α-Al2O3 (space group R-3c), C on O's site next to Hf on Al's site, charge +1, C1 symmetry, local vibrational mode: the only one | HSE06 at r2SCAN's lattice (remark: its lab check passed, but had no case like this; may lie within the host's longitudinal optical band) | ω_harm: 920 cm⁻¹
4H-silicon carbide (space group P6₃mc), C-on-Si antisite neighboring Si-site As (C(Si)–As(Si)), 4H polytype, charge +1, C1 symmetry, local vibrational mode: the 2nd highest of 6 found about its light atoms, mostly of atoms other than the defect's C, in a phonon gap | PBEsol at r2SCAN's lattice (remark: its lab check passed, but had no case like this; the defect has a further local mode, which wasn't calculated) | ω_harm: 701 cm⁻¹
beta-silicon nitride, Si-site P neighboring Si-site P (P(Si)–P(Si)), charge -2, C1 symmetry, local vibrational mode: the 2nd highest of 4 found about its light atoms, mostly of atoms other than the defect's P, in a phonon gap | PBEsol at r2SCAN's lattice (remark: its lab check passed, but had no case like this; further local modes may be missing) | ω_harm: 817 cm⁻¹
diamond cubic silicon, interstitial H neighboring interstitial H (Hᵢ–Hᵢ), charge 0, nearly D2d symmetry, local vibrational mode: the 2nd highest of 4, mainly a rattling of the whole H2 molecule | r²SCAN | ω_harm: 727 cm⁻¹ | harmonic mode frequency ω (64-site supercell, Brillouin zone sampled at one point): 758 cm⁻¹ | harmonic vibrational frequency of the doubly deuterated defect (both H → D): 533 cm⁻¹
hydroxylated monoclinic HfO2(-111), with 2.3 terminal OH and 2.3 bridging OH per nm², band of the C-C stretch of CH bonded to two C (mixed with the bend of CH bonded to two C; skeletal bend at CH bonded to two C; the 3rd highest in wavenumber of 3 such; one mode per cell) at the reacting site after the step OH* + aniline → NHPh* + H2O, 1.3 nm² cell | r2SCAN+rVV10 (remark: such values missed their lab check in r2SCAN+rVV10; the product may have lower forms) | harmonic vibrational wavenumber ν̃: 1048 cm⁻¹
α-quartz silica (space group P3₂21), Si-site Sn neighboring O-site C (Sn(Si)–C(O)), charge -1, C1 symmetry, local vibrational mode: the only one, mainly a stretch of Si-C, in a phonon gap | PBEsol at r2SCAN's lattice (remark: its lab check passed, but had no case like this) | ω_harm: 914 cm⁻¹
IGZO (space group P2/m), interstitial F (Fᵢ), Ga and Zn ordered in rows, charge -1, Cs symmetry, local vibrational mode: the 3rd highest of 3, mostly of atoms other than the defect's F | HSE06 at r2SCAN's lattice (remark: its lab check passed, but had no case like this; may lie within the host's longitudinal optical band) | ω_harm: 733 cm⁻¹
zinc blende aluminum arsenide (space group F4̄3m), Al-site Si neighboring As-site O (Si(Al)–O(As)), charge +1, C3v symmetry, local vibrational mode: the highest of 5, 2-fold degenerate | HSE06 at r2SCAN's lattice | harmonic mode frequency ω (64-site supercell, Brillouin zone sampled at one point): 480 cm⁻¹
clean (110) surface of molybdenum, band of the symmetric Mo-F stretch of F bonded to three Mo (one mode per cell) at the reacting site before the step F* + H* → HF (earlier: HF dissociates at a bond to H), simulation cell of 1.1 nm² | PBEsol (remark: such values missed their lab check in r2SCAN+rVV10) | harmonic vibrational wavenumber ν̃: 406 cm⁻¹
gaseous SeI2, name: selenium diiodide | ωB97X-D3(BJ) | ω_1 (harmonic, 3 modes in ascending order): 80 cm⁻¹ | ω_2 (harmonic, 3 modes in ascending order): 271 cm⁻¹ | ω_3 (harmonic, 3 modes in ascending order): 282 cm⁻¹
gaseous PbCl3, name: lead trichloride | ωB97X-D3(BJ) | ω_1 (harmonic, 6 modes in ascending order): 76 cm⁻¹ | ω_2 (harmonic, 6 modes in ascending order): 78 cm⁻¹ | ω_3 (harmonic, 6 modes in ascending order): 87 cm⁻¹ | ω_4 (harmonic, 6 modes in ascending order): 319 cm⁻¹ | ω_5 (harmonic, 6 modes in ascending order): 329 cm⁻¹ | ω_6 (harmonic, 6 modes in ascending order): 330 cm⁻¹
germanium-I, substitutional Si dopant neighboring a substitutional N dopant (Si(Ge)–N(Ge)), at the measured lattice, charge 0, Cs symmetry, local vibrational mode: the highest of 5, shared by the defect's Si and N | r²SCAN | ω_harm: 668 cm⁻¹ | harmonic mode frequency ω (64-site supercell, Brillouin zone sampled at one point): 666 cm⁻¹ | ν̃_harm (¹⁴N → ¹⁵N at the defect's N): 651 cm⁻¹ | harmonic LVM frequency ω with ³⁰Si instead of ²⁸Si as the defect Si atom: 663 cm⁻¹
GaN(0001) with a full mixed monolayer on the first-layer Ga atoms (75% OH, 25% H₂O), band of the O-H stretch of hydrogen-bonded OH2 bonded to Ga (the 2nd highest in wavenumber of 5 such; one mode per cell), simulation cell of 1.0 nm² | r2SCAN+rVV10 (remark: the slab has an unscreened polarization field) | harmonic vibrational wavenumber ν̃: 2986 cm⁻¹ | ν̃_harm with H replaced by ²H: 2183 cm⁻¹
clean Si0.75Ge0.25(001)-2×1, band of the umbrella of SiH3 bonded to Si (one mode per cell) at the reacting site after the step SiH4(g) → SiH3* + H* (at the two atoms of one dimer (bare Si and bare Si)), 2.4 nm² cell | r2SCAN+rVV10 (remark: the product may have lower forms) | harmonic vibrational wavenumber ν̃: 856 cm⁻¹ | ν̃_harm with H replaced by ²H: 637 cm⁻¹
gaseous AuI2⁻, singlet, anion of: gold diiodide | ωB97X-D3(BJ) | ω_1 (harmonic, 4 modes in ascending order): 54 cm⁻¹ | ω_2 (harmonic, 4 modes in ascending order): 54 cm⁻¹ | ω_3 (harmonic, 4 modes in ascending order): 158 cm⁻¹ | ω_4 (harmonic, 4 modes in ascending order): 217 cm⁻¹
gaseous PH2Br, name: bromophosphine | ωB97X-D3(BJ) | ω_1 (harmonic, 6 modes in ascending order): 424 cm⁻¹ | ω_2 (harmonic, 6 modes in ascending order): 827 cm⁻¹ | ω_3 (harmonic, 6 modes in ascending order): 845 cm⁻¹ | ω_4 (harmonic, 6 modes in ascending order): 1134 cm⁻¹ | ω_5 (harmonic, 6 modes in ascending order): 2451 cm⁻¹ | ω_6 (harmonic, 6 modes in ascending order): 2458 cm⁻¹